[r2SCAN meta-GGA] WTaO4 (Cmmm), Br-on-O substitution (next to 2 Ta and 1 W), 12.5% Br doping (remark: doubtful: a reported test of magnetic order or of stability may not show what is said of it): near-Fermi-level density of states (DOS, window half-width ≈ 0.4 eV) = 0.370 states/eV per atom
[r2SCAN meta-GGA] Hf3Ge2 (P4/mbm), neutral Ge vacancy, 40-atom simulation cell: near-Fermi-level density of states (DOS, window half-width ≈ 0.4 eV) = 0.632 states/eV per atom